Computed values

Fe7Al (I4/mmm) was studied in MACE-MPA-0 (machine-learned potential), where its C44 equals 127.5 GPa, its νH equals 0.294, its longitudinal sound velocity vl (polycrystalline) equals 6.394 km s⁻¹, its polycrystalline shear wave velocity equals 3.455 km s⁻¹ and its Debye temperature from elastic constants equals 502.5 K.